r2SCAN run on Ni4Ti3Zn (No. 166) finished: average Bader charge of Ti = 1.40 e, average Bader charge of Ni = -1.03 e, average Bader charge of Zn = -0.07 e
r2SCAN run on Pt3Ga4 (C2/m) finished: average Bader charge of Pt = -0.97 e, average Bader charge of Ga = 0.73 e
r2SCAN run on ordered Na0.8Li0.2Cl (No. 12) finished: average Bader charge of Na = 0.88 e, average Bader charge of Li = 0.92 e, average Bader charge of Cl = -0.89 e
r2SCAN run on CaPdIn4 (Cmcm) finished: average Bader charge of Ca = 1.38 e, average Bader charge of Pd = -1.06 e, average Bader charge of In = -0.08 e
r2SCAN+rVV10 run on MgSbS2Cl (C2/m) finished: average Bader charge of Mg = 1.71 e, average Bader charge of Sb = 1.34 e, average Bader charge of S = -1.10 e, average Bader charge of Cl = -0.85 e
r2SCAN run on P3S2TeY6 (No. 12) finished: average Bader charge of Y = 1.79 e, average Bader charge of P = -2.05 e, average Bader charge of Te = -1.42 e, average Bader charge of S = -1.57 e
r2SCAN run on Rh2CrSi (Cmcm) finished: average Bader charge of Rh = -0.82 e, average Bader charge of Cr = 0.94 e, average Bader charge of Si = 0.70 e
r2SCAN run on AlFeNi3 (No. 12) finished: average Bader charge of Fe = 0.00 e, average Bader charge of Ni = -0.62 e, average Bader charge of Al = 1.87 e
r2SCAN run on Al4AuPt2 (No. 12) finished: average Bader charge of Pt = -3.12 e, average Bader charge of Au = -1.60 e, average Bader charge of Al = 1.96 e
r2SCAN run on SiSn2Ti6 (No. 189) finished: average Bader charge of Ti = 1.01 e, average Bader charge of Sn = -1.79 e, average Bader charge of Si = -2.50 e
r2SCAN run on V3Co2Rh3 (Pmmm) finished: average Bader charge of V = 1.05 e, average Bader charge of Co = -0.30 e, average Bader charge of Rh = -0.85 e
r2SCAN run on Ba3Pd4In2 (C2/m) finished: average Bader charge of Ba = 1.21 e, average Bader charge of Pd = -0.97 e, average Bader charge of In = 0.13 e